Calculated properties

We ran rMS-RPBEl on LuTi2Ga4 (I4/mmm, tetragonal) (under uniaxial strain of +2.4% in the [001] direction) and found that its density of states within about 0.2 eV of the Fermi level is 0.804 states/eV per atom, its energy relative to the unstrained cell is 5.263 meV/atom and its uniaxial stress, positive in tension is 3.862 GPa.
We ran optPBE-vdW on Nb2VW (Fm-3m, cubic) and found that its density of states within about 0.2 eV of the Fermi level is 1.316 states/eV per atom and its mean Fermi velocity is 4.859 10⁵ m/s.
When BiTe3 (P4/mmm) is calculated with PBEsol (remark: doubtful), the density of states within about 0.2 eV of the Fermi level is 0.551 states/eV per atom.
When Sc2RuCo (Fm-3m, cubic) is calculated with r²SCAN, the density of states within about 0.2 eV of the Fermi level is 0.514 states/eV per atom, the mean Fermi velocity is 6.222 10⁵ m/s, the Drude plasma energy (mean over directions) is 5.996 eV and the resistivity times mean free path, ρλ (mean over directions) is 8.971 10⁻¹⁶ Ω m².